Computed values

LAK on r²SCAN geometries run on InGaZnO4 (amorphous, quench rate = 3 K/ps), In atom (bonded to 6 O at 2.05 to 2.56 Å), defect-free, melt-quenched sample 3 (remark: such values missed their lab check, which had only other elements; a learned potential made the glass) finished: C_Q (e²qQ/h) of ¹¹⁵In = -379 MHz